## clean Ru(0001) surface, reaction CoCp2 → C10H9Co* + H* (by C-H scission; CoCp2 = bis(cyclopentadienyl)cobalt) at a full inhibitor layer of acetic acid (bound by AcOH → C2H3O2* + ½ H2; 7.6 per nm²), less one molecule per cell,, simulation cell cross-section 1.57 nm²
r²SCAN+rVV10 results
Bader charge of the reacting Ru atom at the transition state: 0.21 e
Bader charge of the reacting C atom at the transition state: -0.20 e
Bader charge of the reacting H atom at the transition state: -0.05 e